DFT results

When interstitial O in NiSi2 (space group Fm-3m) (under 1 bar each of H2O and H2, if no compound forms) is calculated with r2SCAN+rVV10 on rescaled r2SCAN geometries (remark: not checked against measurements), the common logarithm of the equilibrium O-to-host atom ratio in solid solution at 100 °C is -18.3, the common logarithm of the equilibrium O-to-host atom ratio in solid solution at 400 °C is -10.8 and the common logarithm of the equilibrium O-to-host atom ratio in solid solution at 800 °C is -7.2.

We ran r2SCAN+rVV10 on rescaled r2SCAN geometries on an interstitial O atom in divanadium nitride (space group P3̄1m, no. 162) (at 1 bar O₂, assuming no compound formation) (remark: not checked against measurements; beyond the dilute limit, so only a formal value) and found that its common logarithm of the equilibrium O-to-host atom ratio in solid solution at 100 °C is 28.4, its common logarithm of the equilibrium O-to-host atom ratio in solid solution at 400 °C is 13.5 and its common logarithm of the equilibrium O-to-host atom ratio in solid solution at 800 °C is 6.7.